MnRa3N3 (P63/m) was studied in r2SCAN+rVV10, where its ħω_p equals 1.57 eV, its Fermi velocity vF (rms) equals 2.92 ×10⁵ m/s, its ρ·λ equals 58.2 ×10⁻¹⁶ Ω m², its minimum plasma frequency equals 0.16 eV, its highest plasma frequency ωp in any direction equals 2.71 eV and its ρλ along the most favorable axis equals 19.5 ×10⁻¹⁶ Ω m².
Ga5AgY6 (Cmmm) was studied in r²SCAN, where its ħω_p equals 2.82 eV, its Fermi velocity vF (rms) equals 4.00 ×10⁵ m/s, its ρ·λ equals 27.6 ×10⁻¹⁶ Ω m², its minimum plasma frequency equals 2.67 eV, its highest plasma frequency ωp in any direction equals 3.04 eV and its ρλ along the most favorable axis equals 25.0 ×10⁻¹⁶ Ω m².
VCuCaTe3 (P21/m) was studied in r2SCAN+rVV10, where its ħω_p equals 1.07 eV, its Fermi velocity vF (rms) equals 1.46 ×10⁵ m/s, its ρ·λ equals 69.2 ×10⁻¹⁶ Ω m², its minimum plasma frequency equals 0.84 eV, its highest plasma frequency ωp in any direction equals 1.26 eV and its ρλ along the most favorable axis equals 54.8 ×10⁻¹⁶ Ω m².
Within r²SCAN, TiTa2Nb6 (C2/m) is found to have a ħω_p of 5.43 eV, a Fermi velocity vF (rms) of 3.80 ×10⁵ m/s, a ρ·λ of 7.09 ×10⁻¹⁶ Ω m², a minimum plasma frequency of 5.20 eV, a highest plasma frequency ωp in any direction of 5.64 eV and a ρλ along the most favorable axis of 6.77 ×10⁻¹⁶ Ω m².